Computed values

| crystal | case | theory | remark | result |
|---|---|---|---|---|
| gas-phase silylation reaction SnCl2 + Si2H6 → Sn(SiH3)Cl + SiH3Cl | - | CCSD(T)//ωB97X-D3(BJ) | not checked against measurements; its basis overbinds saddles with such heavy atoms, so the barrier is probably too low | 298 K activation enthalpy for the singlet channel measured from the separated-reactant asymptote 119.8 kJ mol⁻¹ |
| Si(100)-(2×1), with one H on each dimer atom | reaction Si-H* + SiH2I2 → Si-I* + SiH3I, 1.18 nm² cell, gas at 10 Pa | transition-state theory on rev-vdW-DF2//r2SCAN+rVV10 | this method missed its lab check on sticking probabilities | log₁₀ of the net reaction rate per surface site (s⁻¹) at 150 °C, side reactions ignored -11.7; log₁₀ of the net reaction rate per surface site (s⁻¹) at 250 °C, side reactions ignored -9.5; log₁₀ of the net reaction rate per surface site (s⁻¹) at 350 °C, side reactions ignored -7.9; log₁₀ of the net reaction rate per surface site (s⁻¹) at 450 °C, side reactions ignored -6.8 |
| bilayer of a-Y2O3 on top of a-SiO2 | Si atom (bonded to 4 O at 1.60 to 1.61 Å; 5.7 Å into the amorphous SiO2 from the interface) in a stack | HSE06 ΔSCF | atoms' shifts narrowly missed their lab check; one small model of the interface; the frozen core made Si's shifts 12% too large in test molecules | Si 2p XPS peak shift towards higher binding energy from the average position inside the amorphous SiO2 -0.17 eV |
| free-standing (110) film of 11 cation layers cut from zinc blende (F-43m) GaN | indexed on a 4.5 × 4.5 × 4.5 Å cell, bare | r2SCAN+rVV10 | not checked against measurements | average bond length d_avg of surface N coordinated to 3 metal atoms 1.88 angstrom; average Bader charge of 3-fold coordinated surface N -1.52 e |